Computed values

Within r2SCAN, Bi2O6Ru in #136 is found to have a Ru quadrupolar coupling magnitude of 25.5 MHz and a highest zero-field quadrupole resonance frequency of the Ru nuclei of 7.29 MHz.

CsIn(SO4)2 in P-3 was studied in r2SCAN, where its In quadrupolar coupling magnitude equals 26.3 MHz, its highest zero-field quadrupole resonance frequency of the In nuclei equals 4.38 MHz, its Vzz(S) equals -2.97 ×10²¹ V/m², its asymmetry parameter of the electric field gradient at S equals 0.00, its S quadrupolar coupling magnitude equals 4.99 MHz and its highest zero-field quadrupole resonance frequency of the S nuclei equals 2.49 MHz.

AlLaPd2Sn in #129 was studied in r2SCAN, where its Al quadrupolar coupling magnitude equals 4.36 MHz, its highest zero-field quadrupole resonance frequency of the Al nuclei equals 1.31 MHz, its Vzz(Sn) equals -15.0 ×10²¹ V/m² and its asymmetry parameter of the electric field gradient at Sn equals 0.00.

Within r2SCAN+U, CaFeLaMnO6 in #7 is found to have a La quadrupolar coupling magnitude of 47.5 MHz, a highest zero-field quadrupole resonance frequency of the La nuclei of 9.89 MHz, a Vzz(Mn) of -0.157 ×10²¹ V/m², an asymmetry parameter of the electric field gradient at Mn of 0.81, a Mn quadrupolar coupling magnitude of 1.25 MHz and a highest zero-field quadrupole resonance frequency of the Mn nuclei of 0.342 MHz.

CaMn2Si2 in #139 was studied in r2SCAN, where its Mn quadrupolar coupling magnitude equals 9.94 MHz, its highest zero-field quadrupole resonance frequency of the Mn nuclei equals 2.98 MHz, its Vzz(Si) equals 2.61 ×10²¹ V/m² and its asymmetry parameter of the electric field gradient at Si equals 0.00.

Within r2SCAN, CoLa2Pt3Si4 in #115 is found to have a Co quadrupolar coupling magnitude of 33.8 MHz and a highest zero-field quadrupole resonance frequency of the Co nuclei of 7.24 MHz.

Within r2SCAN, B6CaO18SnSr6 in #148 is found to have a Ca quadrupolar coupling magnitude of 1.66 MHz, a highest zero-field quadrupole resonance frequency of the Ca nuclei of 0.356 MHz, a Vzz(Sn) of 2.62 ×10²¹ V/m², an asymmetry parameter of the electric field gradient at Sn of 0.00, a Vzz(B) of 2.65 ×10²¹ V/m² and an asymmetry parameter of the electric field gradient at B of 0.36.

Within r2SCAN, AlScZnZr in #99 is found to have a Zr quadrupolar coupling magnitude of 7.10 MHz, a highest zero-field quadrupole resonance frequency of the Zr nuclei of 2.13 MHz, a Vzz(Zn) of 2.03 ×10²¹ V/m², an asymmetry parameter of the electric field gradient at Zn of 0.00, a Zn quadrupolar coupling magnitude of 5.98 MHz and a highest zero-field quadrupole resonance frequency of the Zn nuclei of 1.79 MHz.

Bi2HfSr in #166 was studied in r2SCAN+rVV10, where its Hf quadrupolar coupling magnitude equals 503 MHz, its highest zero-field quadrupole resonance frequency of the Hf nuclei equals 108 MHz, its Vzz(Bi) equals -7.40 ×10²¹ V/m², its asymmetry parameter of the electric field gradient at Bi equals 0.00, its Bi quadrupolar coupling magnitude equals 75.5 MHz and its highest zero-field quadrupole resonance frequency of the Bi nuclei equals 12.6 MHz.

Within r2SCAN, CuZn5Zr in #123 is found to have a Cu quadrupolar coupling magnitude of 11.1 MHz and a highest zero-field quadrupole resonance frequency of the Cu nuclei of 5.54 MHz.

CrF8In2Ti in #2 was studied in r2SCAN+U+rVV10, where its Cr quadrupolar coupling magnitude equals 8.47 MHz, its highest zero-field quadrupole resonance frequency of the Cr nuclei equals 4.26 MHz, its Vzz(Ti) equals 3.69 ×10²¹ V/m², its asymmetry parameter of the electric field gradient at Ti equals 0.04, its Ti quadrupolar coupling magnitude equals 22.0 MHz and its highest zero-field quadrupole resonance frequency of the Ti nuclei equals 4.72 MHz.

Within r2SCAN, Hf2Ni2Pt in #127 is found to have a Ni quadrupolar coupling magnitude of 35.8 MHz and a highest zero-field quadrupole resonance frequency of the Ni nuclei of 17.9 MHz.

BaNiH6 in R-3m was studied in r2SCAN, where its Ni quadrupolar coupling magnitude equals 6.81 MHz, its highest zero-field quadrupole resonance frequency of the Ni nuclei equals 3.41 MHz, its Vzz(H) equals 1.19 ×10²¹ V/m², its asymmetry parameter of the electric field gradient at H equals 0.17, its H quadrupolar coupling magnitude equals 0.082 MHz and its highest zero-field quadrupole resonance frequency of the H nuclei equals 0.065 MHz.

Within r2SCAN, Al2Au8Cr in #12 is found to have an Al quadrupolar coupling magnitude of 4.55 MHz and a highest zero-field quadrupole resonance frequency of the Al nuclei of 1.34 MHz.

Cs3Lu2Cl9 in R-3c was studied in r2SCAN+rVV10, where its Lu quadrupolar coupling magnitude equals 539 MHz and its highest zero-field quadrupole resonance frequency of the Lu nuclei equals 116 MHz.

Within r2SCAN, Cu4Ge2Zr3 in #189 is found to have a Ge quadrupolar coupling magnitude of 24.3 MHz and a highest zero-field quadrupole resonance frequency of the Ge nuclei of 4.06 MHz.

MgZrSb2 in Imm2 was studied in r2SCAN+rVV10, where its Zr quadrupolar coupling magnitude equals 21.8 MHz and its highest zero-field quadrupole resonance frequency of the Zr nuclei equals 6.32 MHz.

Within r2SCAN+rVV10, As2NPtSr6 in #14 is found to have a N quadrupolar coupling magnitude of 0.686 MHz and a highest zero-field quadrupole resonance frequency of the N nuclei of 0.660 MHz.

Within r2SCAN, GePtSrZn2 in #44 is found to have a Ge quadrupolar coupling magnitude of 24.9 MHz and a highest zero-field quadrupole resonance frequency of the Ge nuclei of 4.15 MHz.

Within r2SCAN, V2Co9Ga in P4/mmm is found to have a Ga quadrupolar coupling magnitude of 3.45 MHz and a highest zero-field quadrupole resonance frequency of the Ga nuclei of 1.73 MHz.

Within r2SCAN, Au2Mg2SrZn2 in #166 is found to have a Mg quadrupolar coupling magnitude of 1.59 MHz, a highest zero-field quadrupole resonance frequency of the Mg nuclei of 0.477 MHz, a Vzz(Zn) of 9.81 ×10²¹ V/m², an asymmetry parameter of the electric field gradient at Zn of 0.00, a Zn quadrupolar coupling magnitude of 28.9 MHz and a highest zero-field quadrupole resonance frequency of the Zn nuclei of 8.68 MHz.

Within r2SCAN, Ca2CoRh2 in Immm is found to have a Co quadrupolar coupling magnitude of 50.7 MHz, a highest zero-field quadrupole resonance frequency of the Co nuclei of 10.6 MHz, a Vzz(Rh) of -7.01 ×10²¹ V/m² and an asymmetry parameter of the electric field gradient at Rh of 0.67.

Within r2SCAN+U, BaCoO6W in #5 is found to have a Co quadrupolar coupling magnitude of 129 MHz, a highest zero-field quadrupole resonance frequency of the Co nuclei of 26.7 MHz, a Vzz(W) of 9.38 ×10²¹ V/m² and an asymmetry parameter of the electric field gradient at W of 0.09.

Within r2SCAN, AsCrSb4Zr10 in #97 is found to have a Sb quadrupolar coupling magnitude of 157 MHz, a highest zero-field quadrupole resonance frequency of the Sb nuclei of 41.7 MHz, a Vzz(As) of 3.79 ×10²¹ V/m², an asymmetry parameter of the electric field gradient at As of 0.00, an As quadrupolar coupling magnitude of 28.5 MHz and a highest zero-field quadrupole resonance frequency of the As nuclei of 14.3 MHz.